Compound, Space group, Case, Functional, Calculated band-gap energy [eV]
Hg₂SiTe₄, "I4̄2m, No. 121", -, HSE06, 1.44
Na₆AsPS₈, "Pm, No. 6", -2% uniaxial strain parallel to [001], PBEsol+D3(BJ), 2.20